Computed values

## ordered Zr$_{1.5}$Ti$_{0.5}$N (No. 74), ordered Ima2 structure
PET-MAD-S 1.6 (machine-learned potential) results
volume: 15.2 Å3/atom

## ordered Ge$_{0.3}$Si$_{0.7}$ (No. 8), uniaxially strained by -0.8% along [010]
RPBE results
directional harmonic mean hole mass ⟨1/m$_{h}$*⟩⁻¹: 0.178 m0